Calculated properties

free-standing (110) slab of monoclinic (P21/c) ZrO2 with 8 cation layers, biaxially strained by -3%, no adsorbates by r2SCAN+rVV10 (remark: not checked against measurements; the k-mesh can miss a band edge) → χ (bulk CBM, two-surface average) 1.73 eV
free-standing (011) slab of monoclinic (P21/c) HfO2 with 8 cation layers, 1 HCl(ads) per side per cell, cell area 37 Å² by r2SCAN+rVV10 (remark: not checked against measurements; sensitive to the arrangement of H; the k-mesh can miss a band edge) → χ (bulk CBM, two-surface average) 3.42 eV